Calculations on Sn2SSe (R-3m) (R-3m ordered phase, 25% dissimilar pairs) with PET-OMAD-S (machine-learned potential) yield an energy per atom referenced to the R-3m-ordered phase with 12% unlike pairs of 0.176 meV atom⁻¹.